First-principles data

Q: What does optB88-vdW//rev-vdW-DF2 give for the reaction CH3C(CH3)NC(CH3)(O)O* → CH3C(CH3)N* + CH3C(O)O* on Cu(111) (remark: the same calculation in rev-vdW-DF2 missed its lab check)?
A: The activation energy from the adsorbed reactant is 0.23 eV.

Task: estimate the r²SCAN+rVV10//rev-vdW-DF2 result for CNH2* → NH2* + C* on the Mo/N-terminated β-Mo2N(001) surface (remark: the same calculation in rev-vdW-DF2 missed its lab check).
Answer: activation energy from the adsorbed reactant 0.59 eV

Q: What does RPBE//rev-vdW-DF2 give for the splitting of adsorbed CH3N into adsorbed CH3 and one nitrogen adatom on the silicon-terminated (10-11) plane of hexagonal MoSi2?
A: The activation energy from the adsorbed reactant is 2.06 eV.

Q: What does r²SCAN+rVV10//rev-vdW-DF2 give for the bond scission of adsorbed CH3NH that gives CH2NH* and H* on cobalt (0001) (remark: the same calculation in rev-vdW-DF2 missed its lab check)?
A: The activation energy from the adsorbed reactant is 0.59 eV.

Q: What does RPBE//rev-vdW-DF2 give for the reaction Si2H6* → 2 SiH3* on Si/Ti-terminated C54-TiSi2(131) (axes a < b < c)?
A: The activation energy from the adsorbed reactant is 0.76 eV and the energy of the activated complex relative to the reactant in the gas phase is 0.09 eV.

Q: What does RPBE//rev-vdW-DF2 give for the Co(CO)(NO)* fragmentation step giving Co(CO)* + NO* on a CoAl(110) slab with an Al/Co mixed termination (remark: the saddle has no imaginary mode on a rigid slab)?
A: The activation energy from the adsorbed reactant is 0.49 eV.

Task: estimate the RPBE//rev-vdW-DF2 result for the reaction Rh(Me-amd)(CO)* → Rh(Me-amd)* + CO* on Si-terminated MnP-type RhSi(011) (axes b < a < c) (Me-amd: N,N'-dimethylacetamidinate).
Answer: activation energy from the adsorbed reactant 1.18 eV

Task: estimate the RPBE//rev-vdW-DF2 result for the bond scission of adsorbed CHCHCH that gives CHCHC* and H* on rhodium (211).
Answer: activation energy from the adsorbed reactant 0.17 eV

Task: estimate the RPBE//rev-vdW-DF2 result for the reaction MoHCp(CO)3* → MoHCp(CO)2* + CO* on Mo(110) (remark: it probably has a faster way to split).
Answer: activation energy from the adsorbed reactant 0.01 eV and energy of the activated complex relative to the reactant in the gas phase -2.88 eV

Task: estimate the RPBE//rev-vdW-DF2 result for the reaction Si(CH3)(OCH(CH2N(CH3)2)(CH3))* → dmap* + SiCH3* on Ni(111) (dmap: 1-dimethylamino-2-propoxide).
Answer: activation energy from the adsorbed reactant 1.01 eV

Q: What does RPBE//rev-vdW-DF2 give for the reaction Cu(acac)2* → Cu(CH3C(O)CHC(CH2)O)(acac)* + H* on Al-terminated θ-CuAl2(001) precovered with 5.5 CH3 per nm² (1.83 nm² cell, acac: acetylacetonate) (remark: a bond is so stretched that an adsorbate may be little more than its pieces; the layer rearranges into a higher form than its reference, and a lower one may exist; the surface itself rearranges; the reactant is unbound in this method, so this means little)?
A: The activation energy from the adsorbed reactant is 1.12 eV.

Task: estimate the RPBE//rev-vdW-DF2 result for the bond scission of adsorbed Al(CH3)Cl that gives Al(CH3)* and Cl* on tungsten (110) (remark: a bond is so stretched that an adsorbate may be little more than its pieces).
Answer: activation energy from the adsorbed reactant 0.01 eV

Q: What does optB88-vdW//rev-vdW-DF2 give for the reaction Ru(cyclo[CCHCHCHCH])(Cp)* → Ru(Cp)* + cyclo[CCHCHCHCH]* on Ru(0001) (remark: the same calculation in rev-vdW-DF2 missed its lab check)?
A: The activation energy from the adsorbed reactant is 0.77 eV.

Q: What does optB88-vdW//rev-vdW-DF2 give for SiF2N(CH3)2* → N(CH3)2* + SiF2* on Si-terminated NiSi2(111) (remark: the same calculation in rev-vdW-DF2 missed its lab check)?
A: The activation energy from the adsorbed reactant is 0.61 eV.

Q: What does r²SCAN+rVV10//rev-vdW-DF2 give for the elementary step CCN* → C2* + N* at the Ni/Si-terminated (111) surface of NiSi (remark: the same calculation in rev-vdW-DF2 missed its lab check)?
A: The activation energy from the adsorbed reactant is 1.76 eV.

Task: estimate the r²SCAN+rVV10//rev-vdW-DF2 result for the reaction cyclo[CH(O)CHCH2CH2CHCH]* → cyclo[CH(O)CHCH2CHCHCH]* + H* on Ir(111) (remark: the same calculation in rev-vdW-DF2 missed its lab check).
Answer: activation energy from the adsorbed reactant 0.20 eV